Crystal; Space group; Functional; Result
C2H7N7O3; Fdd2; r²SCAN+rVV10; "electrons per atom (filled shells, C 2p) 2.5; band centre from the valence band top (filled shells, C 2p) -5.62 eV; electrons per atom (filled shells, H 1s) 0.6; band centre from the valence band top (filled shells, H 1s) -6.42 eV; electrons per atom (filled shells, O 2p) 4.5; band centre from the valence band top (filled shells, O 2p) -2.92 eV"
MgSn2Sb2; Cmc21; r²SCAN+rVV10; "electrons per atom (filled shells, Sn 5s) 1.8; band centre from the Fermi level (filled shells, Sn 5s) -6.65 eV; electrons per atom (filled shells, Sn 5p) 2.2; band centre from the Fermi level (filled shells, Sn 5p) -3.66 eV; electrons per atom (filled shells, Sb 5s) 1.7; band centre from the Fermi level (filled shells, Sb 5s) -9.39 eV"
Cr5Ir6Ga; Immm; r²SCAN; "electrons per atom (filled shells, Cr 3d) 4.9; band centre from the Fermi level (filled shells, Cr 3d) -2.10 eV; electrons per atom (filled shells, Ir 5d) 8.0; band centre from the Fermi level (filled shells, Ir 5d) -3.17 eV; electrons per atom (filled shells, Ga 4s) 1.2; band centre from the Fermi level (filled shells, Ga 4s) -7.54 eV"
cubic BeCd₃Te₄; P4̄3m; r²SCAN+rVV10; "electrons per atom (filled shells, Cd 4d) 10; band centre from the valence band top (filled shells, Cd 4d) -8.31 eV; electrons per atom (filled shells, Te 5s) 1.8; band centre from the valence band top (filled shells, Te 5s) -10.84 eV; electrons per atom (filled shells, Te 5p) 4.8; band centre from the valence band top (filled shells, Te 5p) -2.12 eV"
tetragonal Pd₂RuHf₃; P4/mmm; r²SCAN; "electrons per atom (filled shells, Hf 5d) 2.9; band centre from the Fermi level (filled shells, Hf 5d) -2.89 eV; electrons per atom (filled shells, Ru 4d) 7.3; band centre from the Fermi level (filled shells, Ru 4d) -3.05 eV; electrons per atom (filled shells, Pd 4d) 9.2; band centre from the Fermi level (filled shells, Pd 4d) -4.06 eV"
orthorhombic PtRh₃Fe₄; Pmma; r²SCAN; "electrons per atom (filled shells, Fe 3d) 6.4; band centre from the Fermi level (filled shells, Fe 3d) -3.83 eV; electrons per atom (filled shells, Rh 4d) 8.4; band centre from the Fermi level (filled shells, Rh 4d) -3.16 eV; electrons per atom (filled shells, Pt 5d) 9.0; band centre from the Fermi level (filled shells, Pt 5d) -4.20 eV"
orthorhombic Ir₂ScYGe₄; Immm; r²SCAN; "electrons per atom (filled shells, Y 4d) 2.0; band centre from the Fermi level (filled shells, Y 4d) -2.63 eV; electrons per atom (filled shells, Sc 3d) 1.9; band centre from the Fermi level (filled shells, Sc 3d) -2.31 eV; electrons per atom (filled shells, Ir 5d) 8.1; band centre from the Fermi level (filled shells, Ir 5d) -3.31 eV"
monoclinic C₂H₄F₇OSb; P2₁/c; r²SCAN+rVV10; "electrons per atom (filled shells, C 2p) 2.4; band centre from the valence band top (filled shells, C 2p) -3.58 eV; electrons per atom (filled shells, O 2p) 4.5; band centre from the valence band top (filled shells, O 2p) -4.15 eV; electrons per atom (filled shells, F 2p) 5.6; band centre from the valence band top (filled shells, F 2p) -1.53 eV"
tetragonal PtY₂Ge₂; P4/mbm; r²SCAN; "electrons per atom (filled shells, Y 4d) 2.2; band centre from the Fermi level (filled shells, Y 4d) -2.45 eV; electrons per atom (filled shells, Pt 5d) 8.9; band centre from the Fermi level (filled shells, Pt 5d) -3.78 eV; electrons per atom (filled shells, Ge 4s) 1.3; band centre from the Fermi level (filled shells, Ge 4s) -9.31 eV"
monoclinic In₃K₂RbI₆; C2/m; r²SCAN+rVV10; "electrons per atom (filled shells, In 5p) 0.9; electrons per atom (filled shells, I 5p) 5.5; band centre from the valence band top (filled shells, I 5p) -1.79 eV"
orthorhombic PdMnCuO₄; Imma; r²SCAN+U; "electrons per atom (filled shells, O 2p) 5.0; band centre from the valence band top (filled shells, O 2p) -4.61 eV"
α-LiUO₆As; -; r²SCAN; "electrons per atom (filled shells, U 6d) 1.7; band centre from the valence band top (filled shells, U 6d) -3.06 eV; electrons per atom (filled shells, U 5f) 2.6; band centre from the valence band top (filled shells, U 5f) -1.48 eV; electrons per atom (filled shells, As 4s) 0.6; band centre from the valence band top (filled shells, As 4s) -8.02 eV"